Relaxed structures from a DFT study of a C vacancy near the interface of SiO2 on the polar faces of 4H-SiC (model 3)

They can include metastable forms and reference structures, such as a clean host or a free molecule. Learned potentials proposed many of the starting structures, and made any amorphous part.

A periodic cell (C90H8O62Si119, charge -1, net moment 1 μB), relaxed in HSE06:
279
Lattice="11.0972 0 0 -0.4268 11.089 0 -0.2774 0.1456 26.3739" pbc="T T T"
C 4.137 4.474 0.622
C 3.295 7.462 0.613
C 8.052 0.767 0.68
C 5.045 1.502 0.711
C 10.153 2.993 0.734
C 7.151 3.744 0.685
C 5.525 9.617 0.704
C 0.055 0.034 0.756
C 1.975 2.161 0.752
C 1.183 5.204 0.774
C 9.32 5.949 0.798
C 6.331 6.689 0.777
C 0.355 8.154 0.805
C 8.534 8.961 0.819
C 2.427 10.39 0.838
Si 9.791 1.246 1.288
Si 6.755 2.005 1.321
Si 3.729 2.727 1.252
Si 8.871 4.223 1.327
Si 5.867 4.961 1.324
Si 2.895 5.72 1.307
Si 5.031 7.91 1.339
Si 4.201 10.861 1.3
Si 0.749 3.477 1.353
Si -0.082 6.438 1.387
Si 8.051 7.187 1.357
Si 2.048 8.639 1.395
Si 10.249 9.426 1.422
Si 7.197 10.16 1.382
Si 1.644 0.524 1.632
C 9.75 1.255 3.203
C 6.749 1.994 3.197
C 3.738 2.738 3.167
C 0.772 3.478 3.237
C 8.882 4.214 3.21
C 5.888 4.949 3.205
C 2.925 5.71 3.219
C 8.04 7.2 3.231
C 5.03 7.901 3.238
C 7.187 10.137 3.246
C 4.183 10.86 3.207
C -0.071 6.443 3.263
C 2.061 8.645 3.274
C 10.197 9.408 3.292
C 1.633 0.523 3.418
Si 8.458 2.49 3.839
Si 5.456 3.225 3.823
Si 2.482 3.98 3.849
Si 7.608 5.455 3.838
Si 6.318 0.271 3.85
Si 3.363 1.029 3.899
Si 0.33 1.775 3.915
Si 10.591 4.718 3.864
Si 4.637 6.163 3.909
Si 1.639 6.923 3.895
Si 9.746 7.677 3.892
Si 6.745 8.408 3.867
Si 3.764 9.14 3.884
Si 8.897 10.633 3.881
Si 0.787 9.867 3.958
C 6.315 0.254 5.73
C 8.451 2.498 5.728
C 5.459 3.195 5.691
C 2.487 3.983 5.743
C 10.613 4.726 5.745
C 7.646 5.463 5.701
C 3.342 1.028 5.779
C 0.335 1.776 5.788
C 4.678 6.129 5.849
C 1.648 6.931 5.778
C 9.74 7.684 5.776
C 6.74 8.403 5.752
C 3.76 9.139 5.77
C 0.776 9.887 5.825
C 8.881 10.633 5.766
Si 6.731 1.981 6.335
Si 8.906 4.237 6.342
Si 1.623 0.543 6.412
Si 9.723 1.275 6.381
Si 3.766 2.764 6.382
Si 0.782 3.504 6.391
Si 2.929 5.694 6.416
Si -0.072 6.453 6.394
Si 8.023 7.178 6.379
Si 5.042 7.896 6.409
Si 2.057 8.655 6.423
Si 10.155 9.405 6.419
Si 7.167 10.125 6.375
Si 4.184 10.872 6.388
Si 6.048 4.82 6.482
C 9.709 1.286 8.249
C 6.705 2.001 8.203
C 8.883 4.263 8.209
C 1.597 0.563 8.299
C 3.728 2.795 8.255
C 0.757 3.52 8.275
C 2.859 5.738 8.288
C -0.099 6.485 8.277
C 7.996 7.21 8.254
C 4.991 7.957 8.28
C 2.025 8.684 8.306
C 10.137 9.429 8.303
C 7.151 10.143 8.257
C 4.152 10.9 8.263
Si 7.049 3.848 8.575
Si 7.995 0.797 8.843
Si 10.98 0.068 8.923
Si 4.988 1.555 8.851
Si 2.041 2.301 8.915
Si 10.128 3.016 8.857
Si 4.181 4.55 8.944
Si 1.168 5.248 8.917
Si 9.28 5.993 8.859
Si 6.248 6.684 8.902
Si 3.294 7.448 8.93
Si 0.318 8.205 8.942
Si 8.428 8.915 8.914
Si 5.435 9.67 8.886
Si 2.448 10.413 8.914
C 7.081 3.83 10.547
C 7.976 0.802 10.71
C 4.956 1.561 10.734
C 10.112 3.018 10.732
C 9.291 6.019 10.744
C 10.96 0.088 10.833
C 2.014 2.308 10.823
C 4.081 4.512 10.834
C 1.141 5.265 10.814
C 6.292 6.769 10.781
C 3.275 7.453 10.841
C 8.435 8.933 10.826
C 5.418 9.682 10.769
C 2.432 10.427 10.809
C 0.315 8.232 10.862
Si 6.685 2.081 11.198
Si 8.819 4.282 11.23
Si 5.824 5.029 11.266
Si 1.582 0.582 11.427
Si 9.637 1.321 11.401
Si 0.704 3.539 11.395
Si -0.119 6.502 11.45
Si 7.996 7.191 11.428
Si 4.998 7.955 11.394
Si 7.131 10.17 11.366
Si 4.148 10.924 11.377
Si 3.724 2.803 11.468
Si 2.83 5.725 11.489
Si 2.027 8.719 11.487
Si 10.126 9.462 11.501
C 6.69 2.047 13.021
C 8.867 4.288 13.068
C 5.83 5.019 13.094
C 7.117 10.145 13.242
C 1.581 0.619 13.314
C 9.582 1.334 13.329
C 0.677 3.548 13.279
C 4.999 7.916 13.268
C 4.168 10.919 13.265
C -0.091 6.52 13.374
C 8.006 7.138 13.358
C 2.055 8.756 13.426
C 3.768 2.807 13.451
C 2.833 5.711 13.45
C 10.129 9.492 13.465
Si 6.307 0.383 13.726
Si 0.209 1.825 13.819
Si 8.252 2.691 13.801
Si 5.626 3.334 13.85
Si 10.472 4.79 13.85
Si 7.508 5.293 13.842
Si 4.611 6.167 13.848
Si 6.717 8.385 13.823
Si 3.336 1.053 13.911
Si 2.359 3.943 14.028
Si 1.621 7.03 14.033
Si 9.689 7.715 14.003
Si 3.831 9.197 13.954
Si 8.752 10.696 13.972
Si 0.778 10.025 14.054
C 7.146 3.751 15.059
O 6.447 0.626 15.343
O 0.061 1.884 15.434
O 3.391 0.86 15.537
O 10.165 4.856 15.49
O 4.852 5.961 15.462
H 9.683 7.692 15.486
O 6.689 8.294 15.452
O 4.202 9.178 15.589
O 8.436 10.712 15.611
O 2.013 3.659 15.663
O 1.736 7.243 15.675
O 0.976 10.273 15.706
H 7.157 3.736 16.143
Si 7.086 11.145 16.412
Si 0.978 2.669 16.495
Si 5.53 8.779 16.466
Si 2.359 0.193 16.582
Si 10.487 4.908 17.07
Si 4.701 6.077 17.051
Si 1.843 6.779 17.216
O 6.266 10.001 17.24
O 1.667 1.474 17.323
O 7.891 1.224 17.446
O -0.037 3.452 17.484
O 0.573 5.883 17.48
O 3.166 5.909 17.468
O 5.204 7.563 17.484
O 5.49 4.891 17.797
O 2.673 10.556 17.811
O 9.315 5.519 18.017
O 1.81 7.85 18.431
Si 7.596 1.678 18.942
O 7.029 3.189 18.997
Si 5.719 4.116 19.19
Si 9.62 6.276 19.442
Si 2.568 10.542 19.421
O 10.508 7.649 19.452
O 4.465 3.184 19.62
O 6.524 0.696 19.672
Si 0.911 8.218 19.737
O 8.989 1.595 19.766
O 3.828 9.63 19.904
O 1.158 9.829 19.857
O 8.171 6.692 20.005
O 3.061 0.947 20.064
O 5.985 5.222 20.334
O 10.399 5.171 20.354
O 5.871 7.873 20.51
Si 3.847 2.191 20.752
Si 6.77 6.559 20.783
Si 4.772 8.946 21.025
O 1.363 7.625 21.188
Si 6.279 0.613 21.281
Si 9.063 1.662 21.373
O 5.029 1.554 21.658
O 2.929 3.064 21.747
O 5.582 10.171 21.726
O 9.467 3.146 21.811
Si 10.363 4.479 21.811
O 10.114 0.613 21.996
O 7.605 1.24 21.963
O 3.81 8.153 22.04
O 2.813 5.71 22.102
Si 2.481 7.285 22.313
O 0.711 4.166 22.431
O 7.109 6.383 22.359
Si 2.311 4.265 22.627
O 9.621 5.514 22.779
O 8.78 9.603 23.277
Si 8.241 5.975 23.428
Si 9.513 11.038 23.454
O 2.046 7.59 23.878
O -0.115 11.037 24.122
O 2.715 4.186 24.207
O 8.672 7.248 24.3
Si 8.086 8.717 24.44
O 9.022 0.801 24.459
O 7.736 4.898 24.487
O 6.481 8.613 24.542
O 5.272 4.086 24.63
O 7.157 2.41 24.677
O 3.99 9.08 24.711
O 5.963 11.085 24.698
O 4.092 6.378 24.776
Si 3.923 4.798 25.131
Si 3.194 7.707 25.08
Si 7.6 0.972 25.209
Si 6.757 3.852 25.213
Si 5.407 9.651 25.228
Si 0.838 0.38 25.581
O 1.383 1.948 25.725
O 8.577 9.395 25.809
O 1.757 10.534 25.804
H 4.77 1.626 25.988
H 9.917 3.157 26.011
H 0.87 5.35 26.05
H 9.081 6.118 26.083
H 6.061 6.84 26.058
H 0.079 8.312 26.083

A periodic cell (C90H8O62Si119, charge -2), relaxed in HSE06:
279
Lattice="11.0972 0 0 -0.4268 11.089 0 -0.2774 0.1456 26.3739" pbc="T T T"
C 4.134 4.474 0.609
C 3.292 7.463 0.604
C 8.05 0.768 0.673
C 5.043 1.502 0.703
C 1.97 2.161 0.744
C 10.15 2.992 0.728
C 7.15 3.744 0.674
C 5.525 9.621 0.694
C 0.051 0.034 0.753
C 1.176 5.202 0.762
C 9.319 5.949 0.79
C 6.33 6.691 0.761
C 0.353 8.153 0.804
C 8.533 8.965 0.812
C 2.425 10.389 0.836
Si 3.724 2.726 1.244
Si 9.788 1.248 1.292
Si 6.752 2.005 1.317
Si 8.869 4.222 1.324
Si 5.865 4.963 1.314
Si 2.887 5.717 1.296
Si 8.05 7.19 1.349
Si 5.032 7.914 1.329
Si 4.2 10.862 1.3
Si 0.744 3.476 1.353
Si -0.085 6.436 1.388
Si 2.047 8.638 1.396
Si 10.248 9.426 1.425
Si 7.196 10.162 1.383
Si 1.641 0.525 1.631
C 9.744 1.258 3.203
C 6.747 1.995 3.185
C 3.728 2.734 3.15
C 0.764 3.477 3.233
C 8.877 4.214 3.2
C 5.884 4.951 3.185
C 2.917 5.706 3.197
C 8.04 7.207 3.217
C 5.032 7.907 3.217
C 7.185 10.142 3.242
C 4.184 10.86 3.202
C -0.072 6.441 3.259
C 2.062 8.642 3.272
C 10.197 9.409 3.289
C 1.628 0.521 3.414
Si 8.45 2.496 3.846
Si 5.447 3.221 3.807
Si 2.477 3.976 3.844
Si 7.608 5.462 3.826
Si 6.318 0.278 3.857
Si 3.361 1.025 3.896
Si 0.325 1.774 3.919
Si 10.582 4.716 3.871
Si 4.626 6.171 3.877
Si 1.639 6.917 3.895
Si 9.748 7.677 3.891
Si 6.746 8.411 3.864
Si 3.768 9.137 3.885
Si 8.896 10.636 3.886
Si 0.788 9.864 3.96
C 6.315 0.268 5.733
C 8.438 2.508 5.731
C 5.438 3.192 5.658
C 2.478 3.974 5.736
C 10.596 4.724 5.748
C 7.639 5.479 5.674
C 6.747 8.41 5.746
C 3.339 1.013 5.771
C 0.33 1.771 5.788
C 4.658 6.146 5.784
C 1.655 6.918 5.778
C 9.751 7.685 5.77
C 3.773 9.13 5.77
C 0.784 9.877 5.824
C 8.884 10.637 5.767
Si 1.62 0.535 6.414
Si 9.709 1.286 6.387
Si 6.714 2.01 6.363
Si 3.755 2.747 6.377
Si 0.768 3.503 6.395
Si 8.872 4.251 6.372
Si 5.997 4.853 6.403
Si 2.945 5.678 6.411
Si -0.066 6.446 6.397
Si 8.035 7.186 6.377
Si 5.057 7.879 6.406
Si 2.07 8.641 6.425
Si 10.161 9.406 6.421
Si 7.166 10.136 6.38
Si 4.19 10.864 6.391
C 6.655 2.073 8.211
C 3.67 2.712 8.246
C 8.809 4.31 8.218
C 8.075 7.271 8.248
C 1.587 0.537 8.299
C 9.691 1.304 8.251
C 0.732 3.515 8.277
C 2.947 5.676 8.29
C -0.056 6.478 8.279
C 5.059 7.871 8.283
C 2.061 8.65 8.308
C 10.163 9.44 8.303
C 7.155 10.168 8.26
C 4.16 10.858 8.265
Si 6.727 4.168 8.641
Si 7.953 0.86 8.835
Si 4.986 1.531 8.845
Si 10.064 3.056 8.849
Si 10.97 0.078 8.92
Si 2.006 2.272 8.911
Si 1.211 5.229 8.911
Si 9.305 5.996 8.854
Si 6.423 6.625 8.926
Si 3.347 7.398 8.931
Si 0.342 8.199 8.94
Si 8.455 8.951 8.912
Si 5.456 9.628 8.882
Si 2.455 10.39 8.912
Si 4.246 4.381 8.953
C 7.083 3.835 10.621
C 7.968 0.812 10.711
C 4.956 1.554 10.738
C 10.104 3.027 10.733
C 9.299 6.023 10.749
C 10.958 0.092 10.833
C 2.009 2.3 10.824
C 1.153 5.26 10.813
C 6.313 6.774 10.812
C 3.292 7.439 10.847
C 8.445 8.941 10.829
C 5.424 9.674 10.768
C 2.436 10.418 10.81
C 4.087 4.494 10.854
C 0.326 8.231 10.862
Si 6.684 2.1 11.206
Si 8.804 4.286 11.238
Si 5.834 5.024 11.303
Si 1.582 0.576 11.424
Si 9.631 1.329 11.391
Si 0.699 3.535 11.387
Si -0.112 6.498 11.443
Si 8.01 7.195 11.44
Si 5.016 7.95 11.4
Si 7.136 10.178 11.359
Si 4.154 10.919 11.372
Si 3.725 2.792 11.473
Si 2.841 5.71 11.489
Si 2.04 8.708 11.484
Si 10.133 9.464 11.497
C 6.686 2.043 13.039
C 8.872 4.293 13.087
C 5.824 5.026 13.134
C 7.119 10.145 13.243
C 1.583 0.614 13.315
C 9.582 1.335 13.326
C 0.679 3.546 13.28
C 5.001 7.917 13.28
C 4.17 10.913 13.268
C -0.084 6.519 13.373
C 8.017 7.141 13.375
C 2.061 8.749 13.434
C 3.768 2.8 13.464
C 2.834 5.707 13.459
C 10.134 9.492 13.465
Si 6.307 0.381 13.729
Si 0.209 1.823 13.813
Si 8.252 2.692 13.805
Si 10.478 4.791 13.85
Si 6.722 8.386 13.826
Si 3.338 1.048 13.911
Si 5.627 3.332 13.866
Si 7.513 5.294 13.859
Si 4.607 6.173 13.863
Si 2.361 3.939 14.029
Si 1.622 7.023 14.033
Si 9.699 7.716 14.006
Si 3.835 9.196 13.959
Si 8.755 10.697 13.966
Si 0.78 10.021 14.051
C 7.153 3.747 15.078
O 6.438 0.605 15.354
O 0.063 1.878 15.432
O 3.391 0.853 15.541
O 10.196 4.869 15.5
O 4.829 5.984 15.485
H 9.711 7.698 15.491
O 6.693 8.301 15.46
O 4.202 9.178 15.602
O 8.442 10.714 15.611
O 2.011 3.658 15.671
O 1.726 7.223 15.686
O 0.974 10.265 15.709
H 7.169 3.727 16.162
Si 7.091 11.139 16.41
Si 0.976 2.664 16.492
Si 5.535 8.784 16.471
Si 2.354 0.188 16.578
Si 10.5 4.905 17.076
Si 4.7 6.093 17.069
Si 1.841 6.776 17.227
O 1.663 1.468 17.326
O 6.278 9.998 17.254
O 7.894 1.223 17.446
O -0.04 3.441 17.489
O 0.588 5.866 17.526
O 3.171 5.925 17.509
O 5.214 7.575 17.504
O 5.494 4.902 17.808
O 2.668 10.555 17.813
O 9.319 5.519 18.016
O 1.796 7.867 18.428
Si 7.597 1.678 18.938
O 7.032 3.19 19
Si 5.722 4.118 19.192
Si 9.62 6.277 19.438
Si 2.564 10.543 19.419
O 10.499 7.656 19.459
O 4.469 3.183 19.619
O 6.523 0.7 19.672
Si 0.904 8.225 19.737
O 8.989 1.596 19.767
O 3.824 9.631 19.905
O 1.153 9.835 19.867
O 8.169 6.688 20.001
O 3.06 0.948 20.065
O 5.987 5.217 20.346
O 10.398 5.174 20.355
O 5.87 7.871 20.512
Si 3.847 2.192 20.749
Si 6.771 6.558 20.784
Si 4.77 8.946 21.022
O 1.359 7.628 21.187
Si 6.279 0.613 21.28
Si 9.061 1.664 21.373
O 5.027 1.554 21.659
O 2.928 3.067 21.741
O 5.583 10.171 21.721
O 9.463 3.15 21.81
Si 10.362 4.482 21.811
O 10.114 0.617 21.995
O 7.603 1.242 21.962
O 3.808 8.152 22.035
O 2.807 5.712 22.095
Si 2.477 7.287 22.311
O 0.71 4.163 22.427
O 7.114 6.388 22.358
Si 2.31 4.266 22.624
O 9.626 5.521 22.778
O 8.778 9.606 23.269
Si 8.244 5.977 23.429
Si 9.511 11.039 23.453
O 2.041 7.596 23.873
O -0.118 11.035 24.12
O 2.717 4.184 24.199
O 8.672 7.254 24.297
O 9.019 0.807 24.45
Si 8.082 8.722 24.436
O 7.741 4.893 24.477
O 6.478 8.616 24.529
O 5.276 4.097 24.615
O 7.15 2.409 24.666
O 3.99 9.081 24.7
O 5.964 11.085 24.685
O 4.084 6.381 24.762
Si 3.924 4.801 25.126
Si 3.191 7.71 25.079
Si 7.597 0.974 25.207
Si 6.756 3.852 25.208
Si 5.406 9.654 25.223
Si 0.833 0.378 25.582
O 1.373 1.948 25.715
O 8.57 9.406 25.8
O 1.754 10.535 25.8
H 4.768 1.622 25.979
H 9.916 3.151 26.005
H 0.852 5.345 26.038
H 6.062 6.843 26.042
H 9.086 6.116 26.077
H 0.078 8.313 26.082
